{"compound": "Ge3N4 (trigermanium tetranitride)", "space_group": "I-43d, no. 220", "system": "under biaxial strain of -2.25% in the (110) plane", "method": "PBE", "density ρ [g/cm³]": 5.791, "⟨dNN⟩ [angstrom]": 1.842, "shortest Ge–neighbor distance in the first coordination shell [angstrom]": 1.840, "maximum first-shell bond length around germanium [angstrom]": 1.860, "(110) out-of-plane strain [%]": 1.246, "measured": "unstrained Ge3N4 (hexagonal): density 5.25 g/cm³ (powder, 298 K)"}
{"compound": "LiDyPd4", "space_group": "F-43m, no. 216", "system": "under biaxial strain of -2.25% in the (001) plane", "method": "PBEsol", "density ρ [g/cm³]": 9.817, "⟨dNN⟩ [angstrom]": 2.715, "shortest Pd–neighbor distance in the first coordination shell [angstrom]": 2.558, "maximum first-shell bond length around palladium [angstrom]": 2.634, "(001) out-of-plane strain [%]": 2.349}
{"compound": "SrHg2SnO5", "space_group": "P3m1, no. 156", "method": "r²SCAN+D3(BJ)", "density ρ [g/cm³]": 9.230, "⟨dNN⟩ [angstrom]": 2.353, "lattice parameter along the a axis [angstrom]": 3.482, "c [angstrom]": 11.78, "average nearest-neighbor distance at the 6-coordinate Sr site [angstrom]": 2.508}
{"compound": "cubic perovskite SrNbO3", "space_group": "Pm-3m", "system": "-2% uniaxial strain along [001]", "method": "PBEsol", "density ρ [g/cm³]": 5.919, "⟨dNN⟩ [angstrom]": 2.158, "shortest Sr–neighbor distance in the first coordination shell [angstrom]": 2.819, "maximum first-shell bond length around strontium [angstrom]": 2.853, "average strain perpendicular to the loading direction [%]": 0.426}